formula; space group; theory; shear modulus [GPa]; modulus of elasticity in tension [GPa]
Nd8O9Se3; C2/m, No. 12; DFT (r2SCAN); 51; 130
RhInSn; F-43m; DFT (PBEsol); 34; 91